DFT results

Task: estimate the scalar-relativistic r²SCAN result for a pair of neutral Cl and As atoms in vacuum (lowest-lying state found, rV(r)/(Z_1Z_2) in atomic units) (remark: not checked against measurements).
Answer: screening function Φ(R = 0.5 Å) 0.0684, screening function Φ(R = 0.6 Å) 0.0449, screening function Φ(R = 0.7 Å) 0.0307, screening function Φ(R = 0.8 Å) 0.0220, screening function Φ(R = 0.9 Å) 0.0162 and screening function Φ(R = 1 Å) 0.0119

Q: What does scalar-relativistic r²SCAN give for an isolated pair of neutral Ar and Tc atoms (lowest electronic state found, the interaction energy over the bare nuclei's repulsion) (remark: not checked against measurements)?
A: The screening function Φ(R = 0.25 Å) is 0.186, the screening function Φ(R = 0.3 Å) is 0.148, the screening function Φ(R = 0.35 Å) is 0.120, the screening function Φ(R = 0.4 Å) is 0.0954, the screening function Φ(R = 0.45 Å) is 0.0767 and the screening function Φ(R = 0.5 Å) is 0.0628.

Q: What does scalar-relativistic r²SCAN give for a pair of neutral Y and Ba atoms in vacuum (lowest-lying state found, rV(r)/(Z_1Z_2) in atomic units) (remark: not checked against measurements)?
A: The screening function Φ(R = 0.8 Å) is 0.0160, the screening function Φ(R = 0.9 Å) is 0.0116, the screening function Φ(R = 1 Å) is 0.00870, the screening function Φ(R = 1.1 Å) is 0.00657, the screening function Φ(R = 1.2 Å) is 0.00497 and the screening function Φ(R = 1.3 Å) is 0.00375.

Q: What does scalar-relativistic r²SCAN give for a pair of neutral Lu and Ir atoms in vacuum (lowest-lying state found, rV(r)/(Z_1Z_2) in atomic units) (remark: not checked against measurements)?
A: The screening function Φ(R = 0.45 Å) is 0.0414, the screening function Φ(R = 0.5 Å) is 0.0323, the screening function Φ(R = 0.6 Å) is 0.0196, the screening function Φ(R = 0.7 Å) is 0.0123, the screening function Φ(R = 0.8 Å) is 0.00795 and the screening function Φ(R = 0.9 Å) is 0.00516.

Q: What does scalar-relativistic r²SCAN give for an isolated pair of neutral Co and Sn atoms (lowest electronic state found, the interaction energy over the bare nuclei's repulsion) (remark: not checked against measurements)?
A: The screening function Φ(R = 0.7 Å) is 0.0226, the screening function Φ(R = 0.8 Å) is 0.0158 and the screening function Φ(R = 0.9 Å) is 0.0113.

Task: estimate the scalar-relativistic r²SCAN result for a pair of neutral Ar and Pb atoms in vacuum (lowest-lying state found, rV(r)/(Z_1Z_2) in atomic units) (remark: not checked against measurements; lacks spin-orbit coupling, which matters here).
Answer: screening function Φ(R = 1.6 Å) 0.00147, screening function Φ(R = 1.8 Å) 0.000795, screening function Φ(R = 2 Å) 0.000417, screening function Φ(R = 2.2 Å) 0.000209, screening function Φ(R = 2.4 Å) 9.6e-05 and screening function Φ(R = 2.6 Å) 3.7e-05

Task: estimate the scalar-relativistic r²SCAN result for a pair of neutral O and Na atoms in vacuum (lowest-lying state found, rV(r)/(Z_1Z_2) in atomic units) (remark: not checked against measurements).
Answer: screening function Φ(R = 0.07 Å) 0.630, screening function Φ(R = 0.1 Å) 0.534, screening function Φ(R = 0.125 Å) 0.468, screening function Φ(R = 0.15 Å) 0.414, screening function Φ(R = 0.2 Å) 0.334 and screening function Φ(R = 0.25 Å) 0.274

Q: What does scalar-relativistic r²SCAN give for a pair of neutral He and Li atoms in vacuum (lowest-lying state found, rV(r)/(Z_1Z_2) in atomic units) (remark: not checked against measurements)?
A: The screening function Φ(R = 0.25 Å) is 0.398, the screening function Φ(R = 0.3 Å) is 0.352, the screening function Φ(R = 0.35 Å) is 0.313, the screening function Φ(R = 0.4 Å) is 0.277, the screening function Φ(R = 0.45 Å) is 0.243 and the screening function Φ(R = 0.5 Å) is 0.212.

Q: What does scalar-relativistic r²SCAN give for a pair of neutral H and Cd atoms in vacuum (lowest-lying state found, rV(r)/(Z_1Z_2) in atomic units) (remark: not checked against measurements)?
A: The screening function Φ(R = 0.05 Å) is 0.652, the screening function Φ(R = 0.07 Å) is 0.570, the screening function Φ(R = 0.1 Å) is 0.474, the screening function Φ(R = 0.125 Å) is 0.409, the screening function Φ(R = 0.15 Å) is 0.357 and the screening function Φ(R = 0.2 Å) is 0.281.

Task: estimate the scalar-relativistic r²SCAN result for a pair of neutral Co atoms in vacuum (lowest-lying state found, rV(r)/(Z_1Z_2) in atomic units) (remark: not checked against measurements).
Answer: screening function Φ(R = 0.25 Å) 0.186, screening function Φ(R = 0.3 Å) 0.144, screening function Φ(R = 0.35 Å) 0.115, screening function Φ(R = 0.4 Å) 0.0923, screening function Φ(R = 0.45 Å) 0.0711 and screening function Φ(R = 0.5 Å) 0.0549

Q: What does scalar-relativistic r²SCAN give for a pair of neutral Sc and Ru atoms in vacuum (lowest-lying state found, rV(r)/(Z_1Z_2) in atomic units) (remark: not checked against measurements)?
A: The screening function Φ(R = 0.6 Å) is 0.0409, the screening function Φ(R = 0.7 Å) is 0.0276, the screening function Φ(R = 0.8 Å) is 0.0179, the screening function Φ(R = 0.9 Å) is 0.0116, the screening function Φ(R = 1 Å) is 0.00757 and the screening function Φ(R = 1.1 Å) is 0.00486.

Task: estimate the scalar-relativistic r²SCAN result for a pair of neutral Al and In atoms in vacuum (lowest-lying state found, rV(r)/(Z_1Z_2) in atomic units) (remark: not checked against measurements).
Answer: screening function Φ(R = 0.2 Å) 0.247, screening function Φ(R = 0.25 Å) 0.190, screening function Φ(R = 0.3 Å) 0.151, screening function Φ(R = 0.35 Å) 0.123, screening function Φ(R = 0.4 Å) 0.0993 and screening function Φ(R = 0.45 Å) 0.0802

Q: What does scalar-relativistic r²SCAN give for a pair of neutral B and F atoms in vacuum (lowest-lying state found, rV(r)/(Z_1Z_2) in atomic units) (remark: not checked against measurements)?
A: The screening function Φ(R = 0.25 Å) is 0.271, the screening function Φ(R = 0.3 Å) is 0.223, the screening function Φ(R = 0.35 Å) is 0.188, the screening function Φ(R = 0.4 Å) is 0.161, the screening function Φ(R = 0.45 Å) is 0.134 and the screening function Φ(R = 0.5 Å) is 0.107.

Task: estimate the scalar-relativistic r²SCAN result for an isolated pair of neutral Te and W atoms (lowest electronic state found, the interaction energy over the bare nuclei's repulsion) (remark: not checked against measurements; lacks spin-orbit coupling, which matters here).
Answer: screening function Φ(R = 1.8 Å) 0.000244, screening function Φ(R = 2 Å) 2.3e-05, screening function Φ(R = 2.2 Å) -8.89e-05 and screening function Φ(R = 2.4 Å) -0.000136

Task: estimate the scalar-relativistic r²SCAN result for a pair of neutral I and Re atoms in vacuum (lowest-lying state found, rV(r)/(Z_1Z_2) in atomic units) (remark: not checked against measurements; lacks spin-orbit coupling, which matters here).
Answer: screening function Φ(R = 1.2 Å) 0.00283, screening function Φ(R = 1.3 Å) 0.00204, screening function Φ(R = 1.4 Å) 0.00144, screening function Φ(R = 1.5 Å) 0.00101, screening function Φ(R = 1.6 Å) 0.000692 and screening function Φ(R = 1.8 Å) 0.000276

Task: estimate the scalar-relativistic r²SCAN result for a pair of neutral Ga and Nb atoms in vacuum (lowest-lying state found, rV(r)/(Z_1Z_2) in atomic units) (remark: not checked against measurements).
Answer: screening function Φ(R = 2.2 Å) -0.000171 and screening function Φ(R = 2.4 Å) -0.000269

Q: What does scalar-relativistic r²SCAN give for a pair of neutral Sn and Cs atoms in vacuum (lowest-lying state found, rV(r)/(Z_1Z_2) in atomic units) (remark: not checked against measurements)?
A: The screening function Φ(R = 0.8 Å) is 0.0157, the screening function Φ(R = 0.9 Å) is 0.0112, the screening function Φ(R = 1 Å) is 0.00803, the screening function Φ(R = 1.1 Å) is 0.00581, the screening function Φ(R = 1.2 Å) is 0.00428 and the screening function Φ(R = 1.3 Å) is 0.00321.

Task: estimate the scalar-relativistic r²SCAN result for a pair of neutral Nb and In atoms in vacuum (lowest-lying state found, rV(r)/(Z_1Z_2) in atomic units) (remark: not checked against measurements).
Answer: screening function Φ(R = 0.35 Å) 0.0974, screening function Φ(R = 0.4 Å) 0.0765, screening function Φ(R = 0.45 Å) 0.0612, screening function Φ(R = 0.5 Å) 0.0501, screening function Φ(R = 0.6 Å) 0.0347 and screening function Φ(R = 0.7 Å) 0.0239

Task: estimate the scalar-relativistic r²SCAN result for an isolated pair of neutral Be and Al atoms (lowest electronic state found, the interaction energy over the bare nuclei's repulsion) (remark: not checked against measurements).
Answer: screening function Φ(R = 1.2 Å) 0.0186, screening function Φ(R = 1.3 Å) 0.0142, screening function Φ(R = 1.4 Å) 0.0104, screening function Φ(R = 1.5 Å) 0.00710, screening function Φ(R = 1.6 Å) 0.00445 and screening function Φ(R = 1.8 Å) 0.000957

Task: estimate the scalar-relativistic r²SCAN result for a pair of neutral K and Xe atoms in vacuum (lowest-lying state found, rV(r)/(Z_1Z_2) in atomic units) (remark: not checked against measurements).
Answer: screening function Φ(R = 0.6 Å) 0.0420, screening function Φ(R = 0.7 Å) 0.0297, screening function Φ(R = 0.8 Å) 0.0221, screening function Φ(R = 0.9 Å) 0.0169, screening function Φ(R = 1 Å) 0.0132 and screening function Φ(R = 1.1 Å) 0.0102

Q: What does scalar-relativistic r²SCAN give for a pair of neutral Ne and Ba atoms in vacuum (lowest-lying state found, rV(r)/(Z_1Z_2) in atomic units) (remark: not checked against measurements)?
A: The screening function Φ(R = 1.2 Å) is 0.00615, the screening function Φ(R = 1.3 Å) is 0.00464, the screening function Φ(R = 1.4 Å) is 0.00353, the screening function Φ(R = 1.5 Å) is 0.00267, the screening function Φ(R = 1.6 Å) is 0.00200 and the screening function Φ(R = 1.8 Å) is 0.00108.

Q: What does scalar-relativistic r²SCAN give for a pair of neutral Li and Tc atoms in vacuum (lowest-lying state found, rV(r)/(Z_1Z_2) in atomic units) (remark: not checked against measurements; r2SCAN's free Tc atom has a configuration that isn't the lowest in CCSD(T))?
A: The screening function Φ(R = 0.6 Å) is 0.0550, the screening function Φ(R = 0.7 Å) is 0.0387, the screening function Φ(R = 0.8 Å) is 0.0274, the screening function Φ(R = 0.9 Å) is 0.0192, the screening function Φ(R = 1 Å) is 0.0132 and the screening function Φ(R = 1.1 Å) is 0.00911.

Q: What does scalar-relativistic r²SCAN give for a pair of neutral Al and Br atoms in vacuum (lowest-lying state found, rV(r)/(Z_1Z_2) in atomic units) (remark: not checked against measurements)?
A: The screening function Φ(R = 1.8 Å) is -0.000489 and the screening function Φ(R = 2 Å) is -0.00119.

Task: estimate the scalar-relativistic r²SCAN result for a pair of neutral He and Nb atoms in vacuum (lowest-lying state found, rV(r)/(Z_1Z_2) in atomic units) (remark: not checked against measurements).
Answer: screening function Φ(R = 0.7 Å) 0.0444, screening function Φ(R = 0.8 Å) 0.0322, screening function Φ(R = 0.9 Å) 0.0235, screening function Φ(R = 1 Å) 0.0169, screening function Φ(R = 1.1 Å) 0.0119 and screening function Φ(R = 1.2 Å) 0.00821